rVV10+U gives ordered Hf0.75Zr0.25O2 [I-42m] an electron effective mass of 0.92 m_e.